{"formula": "Mn2PtNi", "sg": "Pmmm", "xc": "LDA", "remark": "doubtful", "lowest optical phonon at the zone centre (negative if imaginary) [cm⁻¹]": 122.4}
{"formula": "Cd3ZnS3Se", "sg": "R3m", "case": "+2.4% biaxial strain in the (10-10) plane, other dimensions held", "xc": "Stillinger-Weber (force field)", "lowest optical phonon at the zone centre (negative if imaginary) [cm⁻¹]": 116.3}
{"formula": "NaCu2", "sg": "Fd-3m", "xc": "PBEsol", "lowest optical phonon at the zone centre (negative if imaginary) [cm⁻¹]": 128.0}
{"formula": "TaNb3P4", "sg": "Pmm2", "xc": "PET-MAD-S 1.6 (machine-learned potential)", "lowest optical phonon at the zone centre (negative if imaginary) [cm⁻¹]": 69.77}
{"formula": "rock-salt scandium(III) nitride", "case": "+1.5% biaxial strain in the (001) plane", "xc": "PBEsol", "lowest optical phonon at the zone centre (negative if imaginary) [cm⁻¹]": 254.0}
{"formula": "SiHfCN", "sg": "P4/mmm", "xc": "PBE", "lowest optical phonon at the zone centre (negative if imaginary) [cm⁻¹]": -367.0}
{"formula": "PbMg2SeTe2", "sg": "Imm2", "xc": "PET-OMAD-S (machine-learned potential)", "lowest optical phonon at the zone centre (negative if imaginary) [cm⁻¹]": 29.83}
{"formula": "WSSe", "case": "two-dimensional (2D) nanosheet, +2.4% biaxial strain in its plane", "xc": "PBEsol", "lowest optical phonon at the zone centre (negative if imaginary) [cm⁻¹]": 198.9}